DFT results

1. single-layer Ga2Se3 with an α-In2Se3-type structure, uniform polarization reversal at fixed lattice, at the transition state: r²SCAN+rVV10 (remark: not checked against measurements) closest Ga–Se contact around 4-coordinate Ga 2.31 Å, longest Ga–Se contact around Ga in 4-fold coordination 2.48 Å, closest Ga–Se contact around 6-coordinate Ga 2.39 Å, longest Ga–Se contact around Ga in 6-fold coordination 3.20 Å